First-principles data

Task: estimate the DFT (r2SCAN) result for H18 Mg8 Os3 Si1 in Cmmm.
Answer: calculated band gap 1.89 eV

Q: What does r2SCAN+rVV10 give for cesium gold gallium antimonide (CsAu3Ga2Sb2) in P-4m2?
A: The density is 8.67 g/cm³, the cohesive energy is 3.18 eV/atom and the states at Fermi level is 0.343 per eV per atom.